Computed values

1. initially unpassivated InP(110) with oxygen adsorbed to an areal density of 0.7 atoms/nm², simulation cell with a 1.47 nm² cross-section parallel to the surface: HSE06//r2SCAN+rVV10 (remark: r2SCAN+rVV10 missed its lab check on level shifts; this coverage is unstable against its neighbours, or a lower structure was missed) shift of the vacuum level from the unmodified surface, relative to the potential deep in the slab 0.27 eV
2. (110) face of bare tantalum, ordered monolayer of the phosphonic acid C2H7O3P (R-PO(OH)2 → RPO3H* + ½ H2, R = ethyl), 4.35 molecules/nm², 1 per cell: rev-vdW-DF2 (remark: this kind of calculation missed its lab check) monolayer thickness (top atom of the uncoated surface to top atom of the molecules, excluding H) 5.5 Å
3. gas-phase abstraction Si(CH3)3(N(CH3)2) + O → Si(CH3)3(N(CH2)(CH3)) + OH: transition-state theory with Eckart tunneling on PW6B95-D3(BJ)//ωB97X-D3(BJ) (remark: overstated, as the saddle lies below the reactants) log₁₀[k_∞(100 °C)/(cm³ molec⁻¹ s⁻¹)] -9.6, log₁₀[k_∞(200 °C)/(cm³ molec⁻¹ s⁻¹)] -10.0, log₁₀[k_∞(300 °C)/(cm³ molec⁻¹ s⁻¹)] -10.3, log₁₀[k_∞(400 °C)/(cm³ molec⁻¹ s⁻¹)] -10.5
4. an O vacancy holding one H in amorphous In-Sn-Zn oxide (In:Sn:Zn = 4:1:1), charge -1, with H bonded to In at 1.90 Å, In at 2.27 Å, and 2.57 Å from the nearest O: DFT (r2SCAN) (remark: a learned potential made the glass; this method's wavenumbers just missed their lab check) harmonic ν_max of H 1132 cm-1, H Bader charge -0.47 e